formula & system & method & remark & reaction energy of the ligand's uptake [eV] \\
\hline
fluorinated monoclinic HfO2(-111), with 18.3 F per nm² & reaction Hf(CF3COO)3* + F* + CF3COOH(g) → Hf(CF3COO)4* + HF(g) at a top Hf atom (originally bonded to 6 F; already out on the surface, 6.3 Å from its lattice site), in a rebuilt form of the surface, 1.31 nm² cell & rev-vdW-DF2//r2SCAN+rVV10 & not checked against measurements; crowded by its periodic images; includes a rearrangement of the surface; the surface has many rebuilt forms, and lower ones may exist; the surface is metastable, as it has a lower form & -0.29 \\